{"compound": "Bi4Te5Se", "space_group": "Cm", "method": "r2SCAN+rVV10", "shear elastic modulus [GPa]": 18, "Young's modulus of elasticity [GPa]": 46}
{"compound": "rhodium gallium bismuth phosphide (RhGa15Bi8P8)", "space_group": "C2", "method": "r2SCAN+rVV10", "shear elastic modulus [GPa]": 35, "Young's modulus of elasticity [GPa]": 88}
{"compound": "GeSiTe3", "space_group": "P-31m", "method": "r2SCAN", "shear elastic modulus [GPa]": 11, "Young's modulus of elasticity [GPa]": 27}
{"compound": "RbCuO2", "space_group": "Cmcm", "method": "r2SCAN", "shear elastic modulus [GPa]": 16, "Young's modulus of elasticity [GPa]": 42}
{"compound": "gadolinium palladium germanide (Gd2PdGe2)", "space_group": "C2/m", "method": "r2SCAN", "shear elastic modulus [GPa]": 53, "Young's modulus of elasticity [GPa]": 133}
{"compound": "La-Al compound La5Al2", "space_group": "Ibam", "method": "r2SCAN", "shear elastic modulus [GPa]": 14, "Young's modulus of elasticity [GPa]": 36}
{"compound": "technetium germanide (Tc2Ge)", "space_group": "I4/mmm", "method": "r2SCAN", "shear elastic modulus [GPa]": 101, "Young's modulus of elasticity [GPa]": 269}
{"compound": "Ag2CdSiTe4", "space_group": "I-4", "method": "r2SCAN", "shear elastic modulus [GPa]": 14, "Young's modulus of elasticity [GPa]": 39}
{"compound": "neodymium palladium antimonide (Nd2PdSb4)", "space_group": "P-4m2", "method": "r2SCAN+rVV10", "shear elastic modulus [GPa]": 30, "Young's modulus of elasticity [GPa]": 79}
{"compound": "chromium boride (CrB4)", "space_group": "Pnnm", "method": "r2SCAN", "shear elastic modulus [GPa]": 280, "Young's modulus of elasticity [GPa]": 632}
{"compound": "Y3ScO6", "space_group": "R-3", "method": "r2SCAN", "shear elastic modulus [GPa]": 68, "Young's modulus of elasticity [GPa]": 179}
{"compound": "zirconium vanadium oxide (Zr9VO20)", "space_group": "P1", "method": "r2SCAN+U", "shear elastic modulus [GPa]": 57, "Young's modulus of elasticity [GPa]": 150}
{"compound": "HfSiS", "space_group": "P4/nmm", "method": "r2SCAN+rVV10", "shear elastic modulus [GPa]": 102, "Young's modulus of elasticity [GPa]": 248}
{"compound": "zirconium copper oxide (Zr3CuO)", "space_group": "Cmcm", "method": "r2SCAN", "shear elastic modulus [GPa]": 70, "Young's modulus of elasticity [GPa]": 181}
{"compound": "V-Fe-Ga compound VFe14Ga", "space_group": "Cmmm", "method": "r2SCAN", "shear elastic modulus [GPa]": 78, "Young's modulus of elasticity [GPa]": 202}
{"compound": "Li3Cu8", "space_group": "P-1", "method": "r2SCAN", "shear elastic modulus [GPa]": 41, "Young's modulus of elasticity [GPa]": 108}
{"compound": "Sr2TeS", "space_group": "R-3m", "method": "r2SCAN+rVV10", "shear elastic modulus [GPa]": 29, "Young's modulus of elasticity [GPa]": 70}
{"compound": "LaCu3Ni4O12", "space_group": "Im-3", "method": "r2SCAN", "shear elastic modulus [GPa]": 98, "Young's modulus of elasticity [GPa]": 256}
{"compound": "terbium cobalt gallium germanide (TbCoGa4Ge)", "space_group": "P4/mmm", "method": "r2SCAN", "shear elastic modulus [GPa]": 45, "Young's modulus of elasticity [GPa]": 116}
{"compound": "YCu2Zn9", "space_group": "I41/amd", "method": "PBEsol", "shear elastic modulus [GPa]": 62, "Young's modulus of elasticity [GPa]": 156}
{"compound": "Ruddlesden-Popper Sr2TiO4", "method": "r2SCAN", "shear elastic modulus [GPa]": 82, "Young's modulus of elasticity [GPa]": 207}
{"compound": "thallium actinium telluride (TlAc4Te3)", "space_group": "I4/mmm", "method": "r2SCAN+rVV10", "shear elastic modulus [GPa]": 26, "Young's modulus of elasticity [GPa]": 67}
{"compound": "HfMoNi6", "space_group": "P-6m2", "method": "r2SCAN", "shear elastic modulus [GPa]": 91, "Young's modulus of elasticity [GPa]": 240}
{"compound": "calcium nickel silicide (CaNi5Si3)", "space_group": "Pnma", "method": "r2SCAN", "shear elastic modulus [GPa]": 67, "Young's modulus of elasticity [GPa]": 175}